Computed values

Task: estimate the PBEsol result for TaNbCN [Pmm2] (superlattice with a 2 + 2 repeat).
Answer: volume 11.0 Å3/atom

Q: What does LDA give for Co2AuZn [C2/m]?
A: The avg. distance from Au to its 12 NNs is 2.622 Å.

Task: estimate the HSE06 result for a nanosheet of WS2.
Answer: E_vac − E_CBM 3.63 eV

Q: What does PBEsol give for Co2NiPtSi4 [Pmm2] (superlattice with a 1 + 1 repeat)?
A: The mass per unit volume is 8.414 g cm⁻³, the average distance from each atom to its closest neighbor is 2.328 Å, the a-axis lattice constant is 3.179 Å, the b-axis length is 6.244 Å, the lattice constant c is 4.811 Å and the avg. distance from Ni to its 6 NNs is 2.360 Å.

Q: What does rev-vdW-DF2 give for a nanosheet of GeBi2Te4 (bilayer, 0° twist, Te over deeper-lying Te) (remark: doubtful)?
A: The vacuum work function is 4.46 eV.

Task: estimate the PBEsol result for LiAg [P-3m1] (3 + 3 superlattice).
Answer: bulk resistivity × MFP, c direction 15.05 10⁻¹⁶ Ω m²

Q: What does LAK give for 3C-GaP?
A: The shear modulus (VRH average) is 55.96 GPa, the Hill-averaged Young's modulus is 136.1 GPa, the second-order elastic constant C11 is 132.4 GPa, the second-order elastic constant C12 is 53.64 GPa, the second-order elastic constant C44 is 70.84 GPa and the Poisson's ratio from the Hill-averaged bulk and shear moduli is 0.216.
When GaP (F-43m) is measured, the shear modulus is 56.5 GPa, the Young's modulus is 142 GPa, the C11 is 141.2 GPa (zincblende, single crystal, 300 K, n-type, 1-8e16 cm-3), the C12 is 62.1 GPa (298 K), the C44 is 70.47 GPa (zincblende, single crystal, 300 K, n-type, 1-8e16 cm-3) and the Poisson's ratio is 0.307 (zincblende).

Q: What does MS2 give for Cu2OSe [C2] (remark: doubtful: it includes the strain energy of another functional's geometry)?
A: The formation energy from the elements is -0.19 eV per atom.

Q: What does SevenNet-0 (machine-learned potential) give for KInOSe [Pmm2]?
A: The volume is 27.1 Å3/atom.

Task: estimate the PBEsol result for Cd2Zn2SeTe3 [Pmm2].
Answer: hole effective mass m_h* harmonically averaged over directions 0.130 mₑ

Task: estimate the PBE result for TaAs2 [I4/mmm].
Answer: volume 17.0 Å3/atom

Task: estimate the LDA result for VSnSe2S2 [P-3m1] (superlattice with a 4 + 4 repeat).
Answer: magnetic moment per atom 0.16 Bohr magnetons per atom

Q: What does LDA give for a sheet of Bi2Te3 (two layers, turned 180°, Te over Te)?
A: The adhesion energy between the two layers is 0.104 J/m².

Q: What does PET-MAD-S 1.6 (machine-learned potential) give for Li2CuAgF4 [P-6m2] (1 + 1 superlattice)?
A: The formation energy from the elements is -2.14 eV per atom.

Q: What does PBE+D3(BJ) give for a nanosheet of LaLuGeI2 (two monolayers stacked with a 180° twist, iodine above germanium) (remark: doubtful)?
A: The E_vac − E_CBM is 4.27 eV.

Task: estimate the PBE result for ZrTiSi2 [Pmn21].
Answer: volume 16.3 Å3/atom